First-principles data

Crystal & System & Theory & Remark & E_vac − E_VBM [eV] \\
\hline
GeBi₂Te₄ & two-dimensional (2D) nanosheet, biaxial in-plane strain ε = +3% & DFT (PBE) & - & 5.31 \\
Hf2S3Se & sheet & DFT (PBEsol) & doubtful & 6.18 \\
Sn₂S₃Se & two-dimensional (2D) nanosheet, uniaxial ε = +6% along the shortest lattice translation & HSE06 hybrid DFT & - & 7.19 \\
NiMnCl₄ & two-dimensional (2D) nanosheet, in the CdNiCl₄ lattice & HSE06 hybrid DFT & - & 7.75 \\